Calculated properties

Calculations on Ir(c-C(CHCH3)CHCHCHCH)* → Ir* + c-C(CHCH3)CHCHCHCH* on Ir(111) with optB88-vdW//rev-vdW-DF2 (remark: the same calculation in rev-vdW-DF2 missed its lab check) yield an E_a from the adsorbed reactant of 1.17 eV.